Computed values

hydroxylated (101) face of α-cristobalite SiO2 with 4.9 OH nm⁻² present as single silanols, band of the O-H stretch of OH bonded to Sn (3 modes per cell) at the reacting site before the step Sn-O-H* + HfCl4 → Sn-O-HfCl3* + HCl (earlier: SnCl4 binds at O-H and loses Cl as HCl, then H2O replaces the grafted group's Cl with OH, releasing HCl (three times)), 1.6 nm² cell; DFT (PBEsol) (remark: not checked against measurements; rough, from few k-points); sum of the two in-plane components of the infrared intensity per cell 150 km/mol
NH2/NH-terminated β-Si3N4(0001) (6.0 NH2 nm⁻², 6.0 NH nm⁻²), band of the antisymmetric Mo-F stretch of F bonded to Mo (mixed with the torsion of NH2 bonded to Si; one mode per cell) at the reacting site after the step N-MoF5* + NH3 → N-MoF4(NH2)* + HF (earlier: MoF6 binds at N-H and loses F as HF; one surface proton had also moved), 1.5 nm² cell; r2SCAN+rVV10 (remark: not checked against measurements; the product may have lower forms; less sure, as it couples to atoms that were held); out-of-plane IR intensity per cell 4.8 km/mol
InGaZnO4 (amorphous, surface OH: 6.9 nm⁻²), band of the bend of OH bonded to Ga and In (the highest in wavenumber of 3 such; one mode per cell) at the reacting site before the step O-H* + AlMe3 → O-AlMe2* + CH4, 1.2 nm² cell; DFT (PBEsol) (remark: not checked against measurements; one small patch, and a learned potential made the glass); out-of-plane IR intensity per cell 5.6 km/mol
otherwise clean Si(001)-2×1 with a top layer of Ge, band of the bend of SiH bonded to two Ge and Si (one mode per cell) at the reacting site after the step SiH2* → SiH* + H* (bridging neighbouring atoms of two dimers in one row (Ge and Ge)), 2.4 nm² cell; DFT (PBEsol) (remark: not checked against measurements; the product may have lower forms; rough, from few k-points); sum of the two in-plane components of the infrared intensity per cell 450 km/mol